First-principles data

When CaAsS$_{3}$ (P2$_{1}$/c, monoclinic) is calculated with DFT (r2SCAN), the elastic constant (C44) is 20.3 GPa, the elastic constant (C55) is 17.1 GPa, the elastic constant (C66) is 20.8 GPa, the elastic constant (C15) is 1.0 GPa, the elastic constant (C25) is -2.5 GPa and the elastic constant (C35) is 4.3 GPa. We ran r2SCAN+rVV10 on PS2F (Pnna) and found that its mean electron effective mass is 1.10 m_e. When CsLiRe$_{2}$O$_{8}$ (P$\bar{3}$m1, trigonal) is calculated with r2SCAN shifted to the HSE06 gap, the refractive index at 589 nm (across c) is 1.80 and the refractive index at 589 nm (along c) is 1.79. We ran DFT (r2SCAN) on ScCoPtAl (F$\bar{4}$3m, cubic) and found that its unscreened plasma energy of free electrons is 4.10 eV, its lowest plasmon is 15.42 eV, its sunlight absorbed by an opaque piece is 49 %, its daylight through a 10 nm film is 27 % and its mean interband ε2 from 800 to 2500 nm is 16. When Ba3SrFe2O9 (P-3m1) is calculated with r2SCAN+U, the volume is 14.0 Å³/atom. We ran r2SCAN+rVV10 on Sr3Cu2Cd2Sb4 (P-3m1) and found that its electron density of states mass is 1.9 m_e, its effective density of conduction states at 300 K is 6.7e+19 per cm³, its distance to the next conduction band is 0.08 eV, its hole mass is 0.21 m_e, its hole density of states mass is 0.41 m_e and its effective density of valence states at 300 K is 6.6e+18 per cm³. We ran DFT (r2SCAN) on Sr$_{2}$CaSn$_{6}$ (C2/m, monoclinic) and found that its elastic constant (C11) is 48.7 GPa, its elastic constant (C12) is 28.9 GPa, its elastic constant (C13) is 22.2 GPa, its elastic constant (C22) is 65.6 GPa, its elastic constant (C23) is 31.9 GPa and its elastic constant (C33) is 66.9 GPa. We ran r2SCAN+U on CuFeF$_{5}$ (P$\bar{1}$, triclinic) and found that its mean Bader basin volume (Cu) is 10.8 Å³, its mean Bader basin volume (Fe) is 7.1 Å³ and its mean Bader basin volume (F) is 14.4 Å³. When Sc$_{2}$N (R$\bar{3}$m, rhombohedral) is calculated with DFT (r2SCAN), the magnetisation is 0.025 T and the spin polarisation at Fermi level is -4 %. We ran DFT (r2SCAN) on Mg$_{2}$CrGa$_{3}$ (Cmcm, orthorhombic) and found that its largest spin moment within a sphere is 2.93 μB. When CaPt$_{2}$Ge$_{2}$ (C2/m, monoclinic) is calculated with DFT (r2SCAN), the mean interband ε2 from 800 to 2500 nm is 20. When TeS$_{2}$O$_{8}$ (C2/m, monoclinic) is calculated with r2SCAN+rVV10, the elastic constant (C11) is 46.3 GPa, the elastic constant (C12) is 11.9 GPa, the elastic constant (C13) is 21.0 GPa, the elastic constant (C22) is 23.2 GPa, the elastic constant (C23) is 25.4 GPa and the elastic constant (C33) is 124 GPa. When PtSiBi (R$\bar{3}$m, rhombohedral) is calculated with r2SCAN+rVV10, the width of hyperbolic range is 0.00 eV and the mean interband ε2 from 800 to 2500 nm is 27. When Sr$_{2}$BiAlO$_{6}$ (P2$_{1}$/c, monoclinic) is calculated with DFT (r2SCAN), the elastic constant (C11) is 269 GPa, the elastic constant (C12) is 82.6 GPa, the elastic constant (C13) is 124 GPa, the elastic constant (C22) is 271 GPa, the elastic constant (C23) is 92.8 GPa and the elastic constant (C33) is 237 GPa. When RhIr2Ga4 (I4/mmm) is calculated with DFT (r2SCAN), the electrons per atom (filled shells, Ga 4p) is 2.1 and the band centre from the Fermi level (filled shells, Ga 4p) is -4.92 eV. We ran r2SCAN+rVV10 on K$_{2}$Cu$_{2}$Br$_{7}$ (C2/m, monoclinic) and found that its volume is 27.6 Å³/atom.